Ni2Si in Pnma, iridium diffusion via vacancies, on Ni's site, paired with a vacancy of Ni, axes b < a < c | RPBE on r2SCAN geometries (remark: not checked against measurements; activation energies built on it missed their lab check) | diffusion barrier along [010] 1.30 eV | upper estimate of the hopping barrier for two-dimensional migration within the (100) plane 1.89 eV | upper bound on the 3D migration barrier 1.97 eV | maximum saddle-point energy of the dopant-moving jumps, with the lowest dopant–vacancy pair as zero 1.30 eV
sphalerite-structure Al0.67Sc0.33N:(Ca,Hf) with 4.17 at.% Ca and 4.17 at.% Hf relative to all cations, stress-free, one quasi-random Al28Sc16Hf2Ca2N48 cell | r2SCAN+rVV10 | average effective coordination number of Hf 4.0 | average bond length of Hf 2.045 Å | average effective coordination number of N 3.7 | average bond length of N 1.968 Å
amorphous indium gallium oxide with an atomic In:Ga ratio of 2:1, O atom (neighbours Ga at 1.81 Å (which has 4 O), In at 2.13 Å (5 O), In at 2.15 Å (7 O); 2.25 Å from the defect) at an O vacancy (charge +2; the missing O was bonded to 2 In and 2 Ga; nearest metals Ga at 2.2 Å, In at 2.6 Å, In at 2.7 Å, Ga at 2.7 Å and Ga at 3.4 Å), 1 eV broadening, energy scale calibrated to ZnO's measured peak | r2SCAN with a full core hole (remark: such values missed their lab check; a learned potential made the glass) | O K-edge XANES onset energy at σ = 0.25 Mb 531.88 eV | normalized first moment of the O K-edge XAS spectrum over 528–548 eV 538.43 eV | energy position of peak 1 of 2 in the O K-edge X-ray absorption near-edge structure 533.5 eV | energy position of oxygen K-edge XANES peak 2 of 2 537.1 eV
amorphous In-Ga-Zn oxide (In:Ga:Zn = 1:3:2), O atom (neighbours Zn at 1.98 Å (which has 5 O), In at 2.05 Å (5 O), In at 2.14 Å (6 O), In at 2.21 Å (6 O)), defect-free, quenched sample 6, 1 eV broadening, energy scale calibrated to ZnO's measured peak | r2SCAN with a full core hole (remark: not checked against measurements; a learned potential made the glass) | O K-edge XAS peak cross-section (1st of 3 peaks) 1.04 Mb | O K-edge XANES peak height (absolute cross section, 2nd of 3 peaks) 0.70 Mb | photoabsorption cross-section σ at the 3rd of 3 O K-edge peaks 0.85 Mb
glassy GeS2, one HCl molecule, at one cell's bottleneck, centred 2.56 Å from the nearest atom of the undisturbed glass, closest contact H to S 1.97 Å | r2SCAN+rVV10 (remark: a learned potential made the glass; for the intact gas, which may also react with the glass) | diffusion jump length λ 5.7 Å | net displacement of the most displaced host atom in the barrier-crossing event 1.1 Å | ETS − E(shallower site) for that single hop at coarser settings 0.19 eV | activation energy for that single hop out of the deeper well (coarser computational settings) 0.72 eV
4H-SiC in P63mc, scandium–phosphorus defect pair (Sc_Si–P_C), in its lowest form at each charge | hybrid DFT (HSE06) (remark: not checked against measurements) | thermodynamic transition level ε(+1/0) relative to the valence band maximum at a hydrostatic volumetric strain of -1.5% 0.356 eV | thermodynamic transition level ε(+1/0) relative to the valence band maximum at a hydrostatic volumetric strain of +1.5% 0.328 eV | defect level E(+1/0) − Ev, (001) biaxial strain of -2% 0.373 eV | defect level E(+1/0) − Ev, (001) biaxial strain of +2% 0.168 eV | defect level E(+1/0) − Ev in the most stable orientation, uniaxially stressed along [100] to -1% strain 0.298 eV | defect level E(+1/0) − Ev in the most stable orientation, uniaxially stressed along [100] to +1% strain 0.292 eV
(2×1) Si(100) with one hydrogen atom chemisorbed on each atom of the surface dimers, etch step (*Si)2(*SiH)Si• + COF2(g) → (*Si)2(*SiH)SiF + COF(g) (the dangling bond taking F from COF2), 1.18 nm² cell | transition-state theory on r2SCAN+rVV10 (remark: this method missed its lab check on barriers; semilocal DFT tends to lower or remove radicals' barriers) | decadic logarithm of the barrier-crossing frequency per vacant site in s⁻¹ from the gas at 1 Torr and 25 °C -11.5 | decadic logarithm of the barrier-crossing frequency per vacant site in s⁻¹ from the gas at 1 Torr and 250 °C -5.4 | decadic logarithm of the barrier-crossing frequency per vacant site in s⁻¹ from the gas at 1 Torr and 600 °C -1.8 | log10 of the rate constant in s⁻¹ for passage from the adsorbed state through the TS at 25 °C -4.4 | log10 of the rate constant in s⁻¹ for passage from the adsorbed state through the TS at 250 °C 2.9
amorphous Ga-Zn oxide (Ga:Zn = 2:1), O atom (bonded to 2 Ga and 1 Zn; 3.08 Å from the defect) at an O vacancy (charge +2; the missing O was bonded to 2 Ga and 1 Zn; nearest metals Ga at 2.3 Å, Ga at 2.5 Å, Ga at 2.6 Å, Zn at 3.1 Å and Ga at 3.4 Å) | DFT (r2SCAN) (remark: not checked against measurements; a learned potential made the glass; without the cell's charged background, about 0.2 eV higher per unit of positive charge; with the core hole its sign may differ) | initial-state O 1s core-level shift (CLS) from the mean O binding energy in the defect-free film 0.21 eV | initial-state O 1s core-level shift (CLS) from the same atom's binding energy in the pristine structure 0.11 eV
GaN, tin–cadmium defect pair (Sn_Ga–Cd_Ga), charge +1, spin 1/2, about Cs symmetry, nucleus: N with 3 Ga at 1.95 Å and 1 Cd at 2.25 Å, with the most spin | DD-PBE0 on HSE06 geometries | isotropic hyperfine parameter A_iso of ¹⁴N 17.1 MHz | nitrogen-14 anisotropic hyperfine parameter (A∥ − a)/2 24.5 MHz | e²Qq/h (¹⁴N) 3.32 MHz | net spin within the atom's Voronoi cell 0.504 electrons
clean Ta(110), O atom (in CO; bonded to C, and to 2 Ta of the surface) of the adsorbed product of the step W(CO)5* → W(CO)4* + CO* (earlier: W(CO)6 dissociates at its bond to CO), coverage 0.81 per nm² | PBEsol ΔSCF on r2SCAN+rVV10 geometries (remark: its lab check passed, but had no case like this; the product may have lower forms) | O 1s core-level binding energy relative to EF (calibrated against one experimental peak) 531.72 eV
added Ni atom in a-La2Si2O7, charge +1, mean over cells | DFT (r2SCAN) (remark: a learned potential made the glass) | Bader net charge qB of Ni at the initial site of the migration path 0.69 e | total spin moment at the initial state (IS) of the hop 1 Bohr magnetons | nearest-neighbor distance of Ni in the initial state of migration 1.85 Å | elastic strain energy of the glass network at the start of migration 0.97 eV
bulk SiGe (F-43m) in which 3.12% of the silicon sites are occupied by selenium (impurity density 7.3×10²⁰ cm⁻³), ordered alloy, periodic array of neutral dopants, at the undoped r2SCAN lattice, site symmetry -43m, no spin-orbit coupling | DFT (r2SCAN) (remark: not checked against measurements; its carriers are neither clearly free nor bound; the conduction band edge is ill-defined) | dopant-induced shift of the lowest CBM sublevel -0.267 eV | Bloch spectral weight of the lowest-lying level of the split CB edge 42 % | change in energy on doping of the second-lowest level arising from the conduction band edge splitting 0.009 eV | spectral weight carried by the second-lowest level arising from the conduction-band-edge splitting 29 % | dopant-induced energy shift of the third-lowest level arising from conduction-band-edge splitting 0.205 eV | w3 of the split conduction band minimum 27 %